Calculated properties

adsorbed CCHCHC(C)C on Ru(10-15) by r²SCAN+rVV10//rev-vdW-DF2 (remark: the same calculation in rev-vdW-DF2 missed its lab check) → formation energy (against CH4(g) and H2(g)) 6.96 eV
atomic H adsorbed on Ir(111) precovered with 6.8 I per nm², 1.03 nm² cell by RPBE//rev-vdW-DF2 (remark: the same calculation in rev-vdW-DF2 missed its lab check on clean surfaces) → formation energy (against H2(g)) 0.15 eV, change in adsorption energy from the clean surface (positive if weaker) 0.52 eV
interstitial hydrogen in amorphous indium zinc oxide (In:Zn = 1:1), mean over sites, E_F = E_c, versus ½H2 by HISS (remark: a learned potential made the glass; not checked against measurements; some of its traps are shallow in r2SCAN, and may ionise in a larger cell) → formation energy (charge -1) 0.55 eV, formation energy (charge -1, counting only the hydride at -1) 0.99 eV
molecular O2 at an interstitial site in a-In-Zn-O (In:Zn atomic ratio 1:5), at a site beside a void where it rests at charge 0 as a triplet O2 molecule, with O bonded to In at 2.62 Å, and O bonded to Zn at 2.44 Å, Fermi level at the conduction band minimum, against O2 gas by HISS (remark: a learned potential made the glass; not checked against measurements, and a related check on crystals missed; without dispersion; one site in one model) → formation energy (charge 0) 0.99 eV
amorphous InGaZnO4 with one O atom replaced by F, E_F at CBM, vs. ½F2 and ½O2, original O-site coordination: 1 Zn (1.91 Å) + 3 In (2.09, 2.18, 2.27 Å) by DFT-HSE06 (remark: a learned potential made the glass; not checked against measurements; one site in one model) → formation energy (charge +1) -0.42 eV, formation energy (charge -1) 0.41 eV
CH2CH adsorbed on the nitrogen-terminated (10-11) face of epsilon-phase TaN by rev-vdW-DF2 (remark: this method missed its lab check) → formation energy (against CH4(g) and H2(g)) 0.81 eV
O vacancy filled by one H in amorphous In-Ga-Zn oxide, In:Ga:Zn atomic ratio 5:1:3, mean over sites, Fermi level at the conduction band minimum, against ½O2 and ½H2 by DFT-HSE06 (remark: a learned potential made the glass; not checked against measurements) → formation energy (charge +1) 2.86 eV
cyclo[CH2CH2CHCHCH] surface species on molybdenum (321) by RPBE//rev-vdW-DF2 (remark: the same calculation in rev-vdW-DF2 missed its lab check) → formation energy (against CH4(g) and H2(g)) 4.69 eV
one added water molecule (whole or as two hydroxyls) in amorphous In-Ga oxide (In:Ga = 1:5), at a site beside a void where it rests at charge 0 as two hydroxyls, with O bonded to Ga at 1.85 Å, Ga at 2.17 Å, and O bonded to Ga at 1.87 Å, Ga at 1.94 Å, Fermi level at the conduction band minimum, against water vapour by DFT-r2SCAN (remark: a learned potential made the glass; not checked against measurements, and a related check on crystals missed; without dispersion; one site in one model) → formation energy (charge 0) -0.73 eV
adsorbed CH3NC(CH3)NCHO on Cu(111) by r²SCAN+rVV10//rev-vdW-DF2 (remark: the same calculation in rev-vdW-DF2 missed its lab check) → formation energy (against CH4(g), NH3(g), H2O(g) and H2(g)) 4.77 eV
(C5H5)Al(N(CH3)2)2 adsorbed on Al3Sc(111) with mixed Al/Sc termination by r²SCAN+rVV10//rev-vdW-DF2 (remark: the same calculation in rev-vdW-DF2 missed its lab check) → formation energy (against Al(N(CH3)2)2Cp(g)) -2.19 eV, formation energy (against Al(s), CH4(g), NH3(g) and H2(g)) 8.26 eV
AlH(CH3)2I adsorbate on Al3Ti(110), Al-terminated by RPBE//rev-vdW-DF2 (remark: the same calculation in rev-vdW-DF2 missed its lab check; a bond is so stretched that an adsorbate may be little more than its pieces; some starts fell apart, so it may be short-lived) → formation energy (against Al(s), CH4(g), HI(g) and H2(g)) -0.09 eV
Mo(CO)3 on Si-terminated tetragonal MoSi2(112) by rev-vdW-DF2 (remark: this method missed its lab check) → formation energy (against Mo(s), CH4(g), H2O(g) and H2(g)) 3.74 eV
cyclo[C(CHCH)CHCHCHCH] surface species on cobalt (0001) by rev-vdW-DF2 (remark: this method missed its lab check) → formation energy (against CH4(g) and H2(g)) 6.38 eV
Mo(NH)(OH)Cl* on the Mo/N-terminated β-Mo2N(001) surface by RPBE//rev-vdW-DF2 (remark: the same calculation in rev-vdW-DF2 missed its lab check) → formation energy (against Mo(s), HCl(g), NH3(g), H2O(g) and H2(g)) -1.59 eV
further H atom added to Rh(111) with an existing H coverage of 10.2 atoms nm⁻², cell cross-section 1.57 nm^2 by rev-vdW-DF2 (remark: this method missed its lab check on clean surfaces) → formation energy (against H2(g)) -0.48 eV
near-interfacial O_i defect in an a-HfO2/a-InGaZn4O7 stack, 1.9 Å into the amorphous HfO2 from interface 1, bonded to 2 Hf + 1 O at charge +2, bonded to 4 Hf at charge -2, Fermi level at the VBM of amorphous InGaZn4O7, against O2 molecules by HISS (remark: one site in one model; not checked against measurements) → formation energy (charge +1) -0.87 eV, formation energy (charge 0) 0.79 eV, formation energy (charge -1) 3.48 eV, formation energy (charge -2) 5.40 eV
interstitial H near the interfaces of HfO2 on an interfacial SiO2 layer on Si(110), 1.7 Å into the amorphous HfO2 from interface 3, the second interface of SiO2 with HfO2, bonded to 1 O at charge +1, bonded to 2 Hf at charge -1, Fermi level at the VBM of Si, against H2 molecules by HISS (remark: one site in one model; not checked against measurements) → formation energy (charge +1) -1.43 eV, formation energy (charge 0) 2.40 eV, formation energy (charge -1) 1.96 eV
CH3C(CH3)NCH adsorbed on Si-terminated CoSi2(111) by rev-vdW-DF2 (remark: this method missed its lab check) → formation energy (against CH4(g), NH3(g) and H2(g)) 3.53 eV
CoF adsorbed on the Co/Si termination of CoSi(100) by rev-vdW-DF2 (remark: this method missed its lab check) → formation energy (against Co(s), HF(g) and H2(g)) -0.01 eV
interstitial H near the interface of orthorhombic Hf0.5Zr0.5O2(100) on amorphous SiO2, 0.9 Å into the amorphous SiO2 from interface 1, bonded to 1 O at charge +1, bonded to 1 Si at charge -1, Fermi level at the VBM of orthorhombic Hf0.5Zr0.5O2, against H2 molecules by HISS (remark: one site in one model; not checked against measurements) → formation energy (charge +1) -4.46 eV, formation energy (charge -1) 5.01 eV